Formula	Space group	Case	Method	Remark	Result
ordered AlP0.6Sb0.4	Imm2, No. 44	(100)-oriented surface, t_film = 6.1 Å	PET-OMAD-S (machine-learned potential)	-	surface energy 0.81 J/m^2
Mg5In2Sn2	-	(001)-oriented film, ~12 Å thick, indexed on the ordered crystal's axes, outermost In replaced by Cd	DFT (PBEsol)	-	work function Φ 3.76 eV
Sr2FeAuO6	R-3, No. 148	(11-20)-oriented surface, t_film = 5.6 Å	HSE06 hybrid DFT	not the ground state	ionization potential 6.19 eV
Ni2ZrGe2	I4/mmm	Si substituting for Ge, 1 in 10	BEEF-vdW	-	density of electronic states g(E) within roughly 0.4 eV on either side of the Fermi level 0.642 states/eV per atom
AuTlSb	Pna21, No. 33	-	DFT (PBEsol)	-	heat of formation -0.08 eV atom⁻¹
RaSb2O6	P-31m, No. 162	(10-11)-oriented surface, t_film = 11.0 Å	HSE06 hybrid DFT	-	average nearest-neighbor distance ⟨d_NN⟩ 2.044 Å; film thickness (nucleus to nucleus) 9.609 Å; shortest interatomic distance d_min 1.850 Å
MgSc2B6	P6/mmm, No. 191	(10-10)-oriented surface, t_film = 4.7 Å	r2SCAN meta-GGA	-	surface energy 3.11 J/m^2
Mg3RhCu2	P4/mmm, No. 123	(110)-oriented surface, t_film = 6.6 Å	HSE06 hybrid DFT	doubtful: it includes the strain energy of another functional's geometry	surface energy 1.21 J/m^2
Nb3AsP2	Fdd2, No. 43	(100)-oriented surface, t_film = 7.1 Å	HSE06 hybrid DFT	doubtful	calculated band gap E_g 0.41 eV
stannite Cu2CdGeSe4	-	-	r2SCAN meta-GGA	-	calculated occupied-unoccupied gap 0.157 eV
Sr2PtH6	Cmce, No. 64	(110)-oriented surface, t_film = 7.7 Å	HSE06 hybrid DFT	-	calculated band gap E_g 2.97 eV
TiCoAl4	Amm2, No. 38	(010)-oriented surface, t_film = 3.9 Å	HSE12	-	work function Φ 4.39 eV
La5Si2Te	Fmmm, No. 69	point defect Si_Te[0], 32-atom host supercell	r2SCAN meta-GGA	doubtful: this method may have relaxed the cell to another structure than the given one	density of electronic states g(E) within roughly 0.4 eV on either side of the Fermi level 1.020 states/eV per atom
CoPd5As	P4/mmm	neutral Pd vacancy (12-fold site), 28-atom cell	r2SCAN+rVV10	-	density of electronic states g(E) within roughly 0.4 eV on either side of the Fermi level 0.429 states/eV per atom; spin polarization near the Fermi level -2.80 %; total magnetization of the cell 0.234 μ_B; maximum atom-resolved spin moment 2.498 μ_B
SrCuMnSe3	P21/m, No. 11	(010)-oriented surface, t_film = 5.9 Å	PBEsol+DMFT	-	largest screened d-shell local moment in the paramagnetic phase 3.986 μ_B; largest equal-time local magnetic moment of any d shell 4.088 μ_B
TlCdSbCl6	P312, No. 149	point defect Va_Cl[0], 27-atom host supercell	HSE06 hybrid DFT	doubtful	calculated max. energy gap near E_F 1.899 eV
Ca2Pd3	-	(110)-oriented film, ~9 Å thick, outermost Ca replaced by La	r2SCAN meta-GGA	-	density of electronic states g(E) within roughly 0.2 eV on either side of the Fermi level 0.392 states/eV per atom
CuIn	C2/m, No. 12	point defect Pb_In (next to 6 Cu and 6 In), sublattice concentration 1/15	r2SCAN meta-GGA	-	density of electronic states g(E) within roughly 0.4 eV on either side of the Fermi level 0.255 states/eV per atom
NiAs-type AlAs	P63/mmc, No. 194	point defect Mn_Al, sublattice concentration 1/18	PBEsol+DMFT	-	largest screened d-shell local moment in the paramagnetic phase 3.537 μ_B; largest equal-time local magnetic moment of any d shell 3.699 μ_B
Cu3AsTe4	I-42m	-	HSE06 hybrid DFT	-	density of electronic states g(E) within roughly 0.4 eV on either side of the Fermi level 0.141 states/eV per atom
Nb4CrN5	I4/m, No. 87	(001)-oriented surface, t_film = 8.6 Å	r2SCAN meta-GGA	-	average nearest-neighbor distance ⟨d_NN⟩ 2.128 Å; film thickness (nucleus to nucleus) 6.978 Å; shortest interatomic distance d_min 2.070 Å
δ′-Ti2N	I41/amd	(101) surface, 14.9 Å film	DFT (PBEsol)	-	calculated band gap E_g 0.00 eV
TaVMoRu	P4mm, No. 99	-	r2SCAN meta-GGA	-	a 3.109 Å; unit-cell parameter c 6.228 Å
LaTl5Te4	C2/m	(010) surface, 9.2 Å film	N12	-	ionization potential 4.12 eV
PdCuSn4	Fmmm	Ag substituting for Cu, 1 in 4	HSE12	-	density of electronic states g(E) within roughly 0.4 eV on either side of the Fermi level 0.326 states/eV per atom
LaScPt2Zn	I-4m2, No. 119	(100)-oriented surface, t_film = 8.1 Å	DFT (PBEsol)	-	surface energy 1.32 J/m^2
Mg3Y3PtCuAl	P3, No. 143	point defect Y_i[0], 27-atom host supercell	r2SCAN+rVV10	-	density of electronic states g(E) within roughly 0.4 eV on either side of the Fermi level 0.563 states/eV per atom
PdCo3SiGe3	Cm	-	r2SCAN meta-GGA	-	shortest interatomic distance d_min 2.218 Å
Zr3RhN	Cmcm, No. 63	(110)-oriented surface, t_film = 9.4 Å	r2SCAN meta-GGA	-	average nearest-neighbor distance ⟨d_NN⟩ 2.288 Å; film thickness (nucleus to nucleus) 8.363 Å; shortest interatomic distance d_min 2.063 Å
Ta3Al2C	P4132, No. 213	-	r2SCAN+rVV10+SOC	-	heat of formation -0.55 eV atom⁻¹
MgYRh	P-62m, No. 189	-	DFT (PBEsol)	-	lowest optical-branch frequency at the BZ center (negative for an imaginary mode) 94.45 1/cm
Pd4Au7	P-1, No. 2	(100)-oriented surface, t_film = 9.6 Å	SevenNet-l3i5 (machine-learned potential)	-	surface energy 1.24 J/m^2